## α-Co, substitutional Sb (SbCo)
GGA-PBEsol results
remark: the same calculation in RPBE missed its lab check
lowest principal value of the elastic dipole (positive if it expands the crystal): 11.2 eV
middle principal value of the elastic dipole (positive if it expands the crystal): 11.2 eV
highest principal value of the elastic dipole (positive if it expands the crystal): 12.8 eV

## beta-Ga2O3, N-Si pair (NO–SiGa), energetically preferred configuration in each charge state
r2SCAN meta-GGA results
remark: the pair may not be bound; the supercell may bias an open shell's anisotropy; not checked against measurements
lowest principal value of the elastic dipole (positive if it expands the crystal) (charge +1, Fermi level at the valence band top): -6.5 eV
middle principal value of the elastic dipole (positive if it expands the crystal) (charge +1, Fermi level at the valence band top): -2.1 eV
highest principal value of the elastic dipole (positive if it expands the crystal) (charge +1, Fermi level at the valence band top): -1.6 eV

## ZnGaInO4 in P2/m, #10, Pt substituting for Ga (PtGa), cation-ordered supercell, global-minimum configuration found per charge state
HSE06 hybrid DFT results
remark: the supercell may bias an open shell's anisotropy; not checked against measurements
lowest principal value of the elastic dipole (positive if it expands the crystal) (charge 0): 2.8 eV
middle principal value of the elastic dipole (positive if it expands the crystal) (charge 0): 5.5 eV
highest principal value of the elastic dipole (positive if it expands the crystal) (charge 0): 13.1 eV

## HfSiO4 in I41/amd, interstitial H, in its lowest form at each charge
HSE06 hybrid DFT results
remark: not checked against measurements
lowest principal value of the elastic dipole (positive if it expands the crystal) (charge -1, Fermi level at the valence band top): -2.8 eV
middle principal value of the elastic dipole (positive if it expands the crystal) (charge -1, Fermi level at the valence band top): 4.5 eV
highest principal value of the elastic dipole (positive if it expands the crystal) (charge -1, Fermi level at the valence band top): 13.6 eV

## monoclinic HfO2 in P21/c, C on O's site next to Mg on Hf's site, in its lowest form at each charge
DD-r2SCAN results
remark: not checked against measurements
lowest principal value of the elastic dipole (positive if it expands the crystal) (charge +2, Fermi level at the valence band top): -2.2 eV
middle principal value of the elastic dipole (positive if it expands the crystal) (charge +2, Fermi level at the valence band top): 2.0 eV
highest principal value of the elastic dipole (positive if it expands the crystal) (charge +2, Fermi level at the valence band top): 4.9 eV

## bixbyite In2O3, vacancy-H pair (V_O–H_i), energetically preferred configuration in each charge state
HSE06 hybrid DFT results
remark: the pair may not be bound; not checked against measurements
lowest principal value of the elastic dipole (positive if it expands the crystal) (charge +3, Fermi level at the valence band top): 7.2 eV
middle principal value of the elastic dipole (positive if it expands the crystal) (charge +3, Fermi level at the valence band top): 10.6 eV
highest principal value of the elastic dipole (positive if it expands the crystal) (charge +3, Fermi level at the valence band top): 12.3 eV

## 3C-SiC, carbon divacancy (VC–VC), energetically preferred configuration in each charge state
DD-r2SCAN results
remark: not checked against measurements
lowest principal value of the elastic dipole (positive if it expands the crystal) (charge +1, Fermi level at the valence band top): -25.8 eV
middle principal value of the elastic dipole (positive if it expands the crystal) (charge +1, Fermi level at the valence band top): -1.9 eV
highest principal value of the elastic dipole (positive if it expands the crystal) (charge +1, Fermi level at the valence band top): 15.3 eV

## rhombohedral perovskite AlLaO3, Cu in an interstitial position (Cu_i), in the lowest-energy configuration along its migration path
GGA-PBEsol results
remark: rough, as the host's stress is far from linear; the supercell may bias an open shell's anisotropy; depends on the cell's size; not checked against measurements
lowest principal value of the elastic dipole (positive if it expands the crystal) (charge +2, Fermi level at the valence band top): 11.2 eV
middle principal value of the elastic dipole (positive if it expands the crystal) (charge +2, Fermi level at the valence band top): 15.8 eV
highest principal value of the elastic dipole (positive if it expands the crystal) (charge +2, Fermi level at the valence band top): 30.8 eV

## 2H-AlN, Na in an interstitial position (Na_i), in the lowest-energy configuration along its migration path
HSE06 hybrid DFT results
remark: depends on the cell's size; not checked against measurements
lowest principal value of the elastic dipole (positive if it expands the crystal) (charge +1, Fermi level at the valence band top): 11.4 eV
middle principal value of the elastic dipole (positive if it expands the crystal) (charge +1, Fermi level at the valence band top): 11.4 eV
highest principal value of the elastic dipole (positive if it expands the crystal) (charge +1, Fermi level at the valence band top): 15.6 eV

## periclase (MgO), Li-vacancy pair (LiMg–VMg), energetically preferred configuration in each charge state
r2SCAN meta-GGA results
remark: the supercell may bias an open shell's anisotropy; not checked against measurements
lowest principal value of the elastic dipole (positive if it expands the crystal) (charge 0): -2.4 eV
middle principal value of the elastic dipole (positive if it expands the crystal) (charge 0): 5.6 eV
highest principal value of the elastic dipole (positive if it expands the crystal) (charge 0): 8.4 eV

## wurtzite gallium(III) nitride, substitutional Tc on the Ga site, global-minimum configuration found for each charge state
r2SCAN meta-GGA results
remark: not checked against measurements
lowest principal value of the elastic dipole (positive if it expands the crystal) (charge 0): 3.0 eV
middle principal value of the elastic dipole (positive if it expands the crystal) (charge 0): 5.7 eV
highest principal value of the elastic dipole (positive if it expands the crystal) (charge 0): 5.7 eV

## diamond cubic Si, Si self-interstitial (Si_i), energetically preferred configuration in each charge state
DD-r2SCAN results
lowest principal value of the elastic dipole (positive if it expands the crystal) (charge 0): 2.6 eV
middle principal value of the elastic dipole (positive if it expands the crystal) (charge 0): 6.0 eV
highest principal value of the elastic dipole (positive if it expands the crystal) (charge 0): 14.4 eV

## wurtzite ZnO in P63mc, #186, F-vacancy pair (FO–VZn), energetically preferred configuration in each charge state
DD-r2SCAN results
remark: not checked against measurements
lowest principal value of the elastic dipole (positive if it expands the crystal) (charge 0): 3.9 eV
middle principal value of the elastic dipole (positive if it expands the crystal) (charge 0): 4.3 eV
highest principal value of the elastic dipole (positive if it expands the crystal) (charge 0): 5.9 eV

## alpha-quartz SiO2, Te substituting for O (TeO), energetically preferred configuration in each charge state
DD-r2SCAN results
remark: the supercell may bias an open shell's anisotropy; not checked against measurements
lowest principal value of the elastic dipole (positive if it expands the crystal) (charge +1, Fermi level at the valence band top): 3.3 eV
middle principal value of the elastic dipole (positive if it expands the crystal) (charge +1, Fermi level at the valence band top): 6.5 eV
highest principal value of the elastic dipole (positive if it expands the crystal) (charge +1, Fermi level at the valence band top): 16.1 eV

## monoclinic ZrO2 in P21/c, #14, Te substituting for O (TeO), energetically preferred configuration in each charge state
r2SCAN meta-GGA results
remark: not checked against measurements
lowest principal value of the elastic dipole (positive if it expands the crystal) (charge 0): 5.1 eV
middle principal value of the elastic dipole (positive if it expands the crystal) (charge 0): 17.1 eV
highest principal value of the elastic dipole (positive if it expands the crystal) (charge 0): 38.6 eV

## khatyrkite (Al2Cu), Rh substituting for Al (RhAl)
RPBE results
remark: not checked against measurements
lowest principal value of the elastic dipole (positive if it expands the crystal): -7.5 eV
middle principal value of the elastic dipole (positive if it expands the crystal): -1.5 eV
highest principal value of the elastic dipole (positive if it expands the crystal): -0.1 eV

## hcp Ru in P63/mmc, #194, Mn-vacancy complex (MnRu–VRu), in the lowest-energy configuration along its migration path
GGA-PBEsol results
remark: a rival form or path lies close; this method missed its lab check
lowest principal value of the elastic dipole (positive if it expands the crystal): -14.3 eV
middle principal value of the elastic dipole (positive if it expands the crystal): -12.9 eV
highest principal value of the elastic dipole (positive if it expands the crystal): -11.1 eV

## zircon-type ZrSiO4, missing O atom (VO), energetically preferred configuration in each charge state
r2SCAN meta-GGA results
remark: the supercell may bias an open shell's anisotropy; not checked against measurements
lowest principal value of the elastic dipole (positive if it expands the crystal) (charge -1, Fermi level at the valence band top): -5.1 eV
middle principal value of the elastic dipole (positive if it expands the crystal) (charge -1, Fermi level at the valence band top): 1.0 eV
highest principal value of the elastic dipole (positive if it expands the crystal) (charge -1, Fermi level at the valence band top): 3.4 eV

## α-BeO, H in an interstitial position (H_i), energetically preferred configuration in each charge state
DD-r2SCAN results
remark: not checked against measurements
lowest principal value of the elastic dipole (positive if it expands the crystal) (charge -1, Fermi level at the valence band top): 8.9 eV
middle principal value of the elastic dipole (positive if it expands the crystal) (charge -1, Fermi level at the valence band top): 10.3 eV
highest principal value of the elastic dipole (positive if it expands the crystal) (charge -1, Fermi level at the valence band top): 10.3 eV

## rock-salt TiC in Fm-3m, O on C's site next to a vacancy of C, in the lowest form on its migration path
GGA-PBEsol results
remark: a rival form or path lies close; not checked against measurements
lowest principal value of the elastic dipole (positive if it expands the crystal): -0.6 eV
middle principal value of the elastic dipole (positive if it expands the crystal): 0.0 eV
highest principal value of the elastic dipole (positive if it expands the crystal): 0.7 eV

## osbornite (TiN), Sn-vacancy pair (SnTi–VTi), in the lowest-energy configuration along its migration path
r2SCAN meta-GGA results
remark: a rival form or path lies close; not checked against measurements
lowest principal value of the elastic dipole (positive if it expands the crystal): 5.3 eV
middle principal value of the elastic dipole (positive if it expands the crystal): 5.9 eV
highest principal value of the elastic dipole (positive if it expands the crystal): 6.9 eV

## W in Im-3m, #229, F in an interstitial position (F_i), in the lowest-energy configuration along its migration path
RPBE results
remark: the same calculation in PBEsol missed its lab check
lowest principal value of the elastic dipole (positive if it expands the crystal): 21.2 eV
middle principal value of the elastic dipole (positive if it expands the crystal): 21.2 eV
highest principal value of the elastic dipole (positive if it expands the crystal): 22.9 eV

## B20 CoSi in P213, Re on Co's site
r2SCAN meta-GGA results
remark: not checked against measurements
lowest principal value of the elastic dipole (positive if it expands the crystal): 14.3 eV
middle principal value of the elastic dipole (positive if it expands the crystal): 14.3 eV
highest principal value of the elastic dipole (positive if it expands the crystal): 15.5 eV

## theta-Al2O3 in C2/m, F on O's site next to a vacancy of O, in its lowest form at each charge
DD-r2SCAN results
remark: not checked against measurements
lowest principal value of the elastic dipole (positive if it expands the crystal) (charge +1, Fermi level at the valence band top): -4.7 eV
middle principal value of the elastic dipole (positive if it expands the crystal) (charge +1, Fermi level at the valence band top): -1.1 eV
highest principal value of the elastic dipole (positive if it expands the crystal) (charge +1, Fermi level at the valence band top): 2.4 eV